Calculated properties

| Crystal | Symmetry | Case | Method | Remark | Result | measured |
|---|---|---|---|---|---|---|
| Ti2N2O | Cmc21 | - | DFT-HSE06 | - | calculated minimum direct band gap 3.242 eV | - |
| La2FeAlO6 | P4/mmm, no. 123 | - | DFT-PBE | doubtful | magnetic moment 0.24 Bohr magnetons per atom | - |
| cubic ReO3 | Pm-3m | - | DFT-PBEsol | - | D(E) averaged from about 0.2 eV below to about 0.2 eV above E_F 0.222 states/eV per atom; average band velocity magnitude at E_F 8.624 10⁵ m/s; Hill shear modulus 129.7 GPa; E_VRH 333.4 GPa; elastic tensor component C11 658.2 GPa; elastic tensor component C12 58.91 GPa | shear modulus 125.76 GPa (cubic, 293 K, Hill average from single-crystal elastic constants, resonance), C11 570 GPa (ReO3 type, single crystal, 303 K, free vibration resonance), C12 7 GPa (ReO3 type, single crystal, 303 K, free vibration resonance) |
| Ta2I | C2/m, no. 12 | - | DFT-r2SCAN | - | average volume per atom 21.4 Å3/atom | - |
| TiSSe | - | sheet | DFT-r2SCAN | doubtful | E_vac − E_F 5.48 eV | - |
| InAl3P2As2 | Pmm2, no. 25 | ε_biax = +3% in the (010) plane | DFT-PBEsol | - | hole effective mass m_h* harmonically averaged over directions 0.214 m0; elastic strain energy 18.40 meV per atom; mean in-plane normal stress in the tension-positive convention 4.219 GPa | - |
| BaTe2 | I4/mcm, no. 140 | ε_biax = +1% in the (001) plane | PBE0 | - | calculated energy band gap 1.66 eV | - |
| MgB2CGe | Pmn21, no. 31 | - | PET-OMat-S (machine-learned potential) | - | average volume per atom 12.7 Å3/atom | - |